With PBEsol, we obtain for the RhCuAl<sub>2</sub>(110) surface (P4/mmm) (4.2-Å-thick slab) a work function of 4.80 eV.